DFT results

Calculations on monoclinic molybdenum dioxide with DFT-PBE yield a spin moment of Mo of 0.00 μB. With r2SCANh, we obtain for gadolinium lithium fluoride (I4₁/a, No. 88) a bulk modulus of 85 GPa. Experimentally, it has a bulk modulus of 76 GPa (Birch-Murnaghan fit).